## MoCl3* → MoCl2* + Cl* on the Si-terminated Mo5Si3(110) surface
harmonic transition-state theory on rev-vdW-DF2 results
remark: this method missed its lab check on barriers
log10 of the rate constant of the forward reaction in s⁻¹ at 200 °C: 5.7
log10 of the rate constant of the forward reaction in s⁻¹ at 300 °C: 6.8
log10 of the rate constant of the forward reaction in s⁻¹ at 400 °C: 7.6
log10 kb (s⁻¹ per site, unit coverages) at 300 °C: 5.3

## reaction Ru(acac)(CO)* → Ru(CO)* + acac* on Al-terminated RuAl(100), acac: acetylacetonate
harmonic transition-state theory on rev-vdW-DF2 results
remark: this method missed its lab check on barriers
log10 of the rate constant of the forward reaction in s⁻¹ at 200 °C: 9.5
log10 of the rate constant of the forward reaction in s⁻¹ at 300 °C: 10.4
log10 of the rate constant of the forward reaction in s⁻¹ at 400 °C: 11.0
log10 kb (s⁻¹ per site, unit coverages) at 300 °C: 13.1

## acetylacetonate dissociation into CH3CCHC(CH3)O and O on the Al/Co-terminated (110) surface of CoAl, acac: acetylacetonate
harmonic transition-state theory on r²SCAN+rVV10//rev-vdW-DF2 results
remark: the same calculation in rev-vdW-DF2 missed its lab check on barriers; the slab's lower magnetic state isn't used
log10 of the rate constant of the forward reaction in s⁻¹ at 200 °C: 6.7
log10 of the rate constant of the forward reaction in s⁻¹ at 300 °C: 7.8
log10 of the rate constant of the forward reaction in s⁻¹ at 400 °C: 8.6
log10 kb (s⁻¹ per site, unit coverages) at 300 °C: 4.1

## the reaction Al(C2H5)2(CH3O)* → Al(C2H5)(CH3O)* + C2H5* on Al-terminated Al3Ta(110)
harmonic transition-state theory on RPBE//rev-vdW-DF2 results
remark: an earlier saddle may be higher; no saddle, and the path may rise further
log10 of the rate constant of the forward reaction in s⁻¹ at 200 °C: 13.0
log10 of the rate constant of the forward reaction in s⁻¹ at 300 °C: 13.1
log10 of the rate constant of the forward reaction in s⁻¹ at 400 °C: 13.1
log10 kb (s⁻¹ per site, unit coverages) at 300 °C: 11.2
log10 of the reactive sticking probability at 300 °C: -0.1

## the reaction Ru(EtCp)2* + H* → Ru(EtCp)* + EtCpH* on Ru(0001), EtCpH: 1-ethylcyclopentadiene
harmonic transition-state theory on rev-vdW-DF2 results
remark: this method missed its lab check on barriers; the path may rise further; only an estimate, as no saddle converged
base-10 logarithm of the per-site forward rate constant in s⁻¹ at 200 °C and unit coverages: -2.7
base-10 logarithm of the per-site forward rate constant in s⁻¹ at 300 °C and unit coverages: 0.0
base-10 logarithm of the per-site forward rate constant in s⁻¹ at 400 °C and unit coverages: 1.9
log10 kb (s⁻¹ per site, unit coverages) at 300 °C: -12.9

## CH3C(CH)CH2(a) → CH3C(CH)CH(a) + H(a) on RhAl(110)-Al/Rh
harmonic transition-state theory on r²SCAN+rVV10//rev-vdW-DF2 results
remark: the same calculation in rev-vdW-DF2 missed its lab check on barriers
log10 of the rate constant of the forward reaction in s⁻¹ at 200 °C: 8.1
log10 of the rate constant of the forward reaction in s⁻¹ at 300 °C: 9.0
log10 of the rate constant of the forward reaction in s⁻¹ at 400 °C: 9.7
log10 kb (s⁻¹ per site, unit coverages) at 300 °C: 8.5

## RhCl(CO)(ads) → Rh(CO)(ads) + Cl(ads) on the Rh(211) surface
harmonic transition-state theory on RPBE//rev-vdW-DF2 results
log10 of the rate constant of the forward reaction in s⁻¹ at 200 °C: 12.3
log10 of the rate constant of the forward reaction in s⁻¹ at 300 °C: 12.4
log10 of the rate constant of the forward reaction in s⁻¹ at 400 °C: 12.6
log10 kb (s⁻¹ per site, unit coverages) at 300 °C: 9.7

## reaction Ru(CH3NC(CH3)NCH2)(Me-amd)* → Ru(Me-amd)* + CH3NC(CH3)NCH2* on Ru/Si-terminated CsCl-type RuSi(110), Me-amd: N,N'-dimethylacetamidinate
harmonic transition-state theory on optB88-vdW//rev-vdW-DF2 results
remark: the same calculation in rev-vdW-DF2 missed its lab check on barriers; no saddle, and the path may rise further
log10 of the rate constant of the forward reaction in s⁻¹ at 200 °C: 3.6
log10 of the rate constant of the forward reaction in s⁻¹ at 300 °C: 5.1
log10 of the rate constant of the forward reaction in s⁻¹ at 400 °C: 6.2
log10 kb (s⁻¹ per site, unit coverages) at 300 °C: 6.6

## surface reaction Ta(NH3)F4(a) → Ta(NH2)F4(a) + H(a) on the N termination of ε-TaN(10-11)
harmonic transition-state theory on rev-vdW-DF2 results
remark: this method missed its lab check on barriers
log10 of the rate constant of the forward reaction in s⁻¹ at 200 °C: 1.3
log10 of the rate constant of the forward reaction in s⁻¹ at 300 °C: 3.1
log10 of the rate constant of the forward reaction in s⁻¹ at 400 °C: 4.5
log10 kb (s⁻¹ per site, unit coverages) at 300 °C: -6.4

## reaction Sc(N(CH3)2)3* → Sc(CH3NCH2)(N(CH3)2)2* + H* on Al/Sc-terminated Al3Sc(111)
harmonic transition-state theory on rev-vdW-DF2 results
remark: this method missed its lab check on barriers
log10 of the rate constant of the forward reaction in s⁻¹ at 200 °C: 6.7
log10 of the rate constant of the forward reaction in s⁻¹ at 300 °C: 7.8
log10 of the rate constant of the forward reaction in s⁻¹ at 400 °C: 8.6
log10 kb (s⁻¹ per site, unit coverages) at 300 °C: 5.9
log10 of the reactive sticking probability at 300 °C: 0.0

## the reaction Ti(N(CH3)2)2(C2H5)Cl* → Ti(N(CH3)2)2Cl* + C2H5* on Al-terminated γ-TiAl(110)
harmonic transition-state theory on RPBE//rev-vdW-DF2 results
remark: may include the slab's own magnetism
log10 of the rate constant of the forward reaction in s⁻¹ at 200 °C: 9.9
log10 of the rate constant of the forward reaction in s⁻¹ at 300 °C: 10.6
log10 of the rate constant of the forward reaction in s⁻¹ at 400 °C: 11.1
log10 kb (s⁻¹ per site, unit coverages) at 300 °C: 2.7

## Ir(CH2CHCH2)(CH2CHCH)* → Ir(CH2CHCH2)* + CH2CHCH* on Ir(211)
harmonic transition-state theory on RPBE//rev-vdW-DF2 results
log10 of the rate constant of the forward reaction in s⁻¹ at 200 °C: 8.9
log10 of the rate constant of the forward reaction in s⁻¹ at 300 °C: 9.6
log10 of the rate constant of the forward reaction in s⁻¹ at 400 °C: 10.2
log10 kb (s⁻¹ per site, unit coverages) at 300 °C: 4.4